DFT results

Cs2Ga2Br5Cl (space group P1); PBEsol (remark: doubtful: the cell and its end members may not have kept one structure); energy of mixing from CsGaCl3 and CsGaBr3 in the P-1 structure: 0.953 meV/atom